Calculations on Ti3HfO (No. 221) with r2SCAN meta-GGA yield a density of states within about 0.2 eV of the Fermi energy of 0.675 states/eV per atom, a VRH shear modulus G of 80.93 GPa, a Hill-averaged Young's modulus of 205.8 GPa, an elastic modulus C11 of 223.3 GPa, an elastic modulus C12 of 113.7 GPa and an elastic modulus C44 of 105.1 GPa.

With SevenNet-l3i5 (machine-learned potential), we obtain for chalcopyrite CuBSe2 a volume per atom of 17.3 Å³ per atom.

Calculations on C4H6N6Se3 (C2/c) with r2SCAN+D3(BJ) yield a directionally averaged hole effective mass (harmonic mean) of 1.911 m_0.

With PET-OMat-S (machine-learned potential), we obtain for Mg4La4CdAg3In4 (No. 215) a min. optical phonon freq. at Γ (imag. as negative) of 24.05 cm⁻¹.